| Crystal | Symmetry | Method | Average atomic basin volume of strontium from Bader analysis [Å3] | Average atomic basin volume of platinum from Bader analysis [Å3] | Average atomic basin volume of germanium from Bader analysis [Å3] | Average atomic basin volume of oxygen from Bader analysis [Å3] |
|---|---|---|---|---|---|---|
| SrPtGeO$_{5}$ | C2/c, #15 | r2SCAN | 16.1 | 12.7 | 8.0 | 13.2 |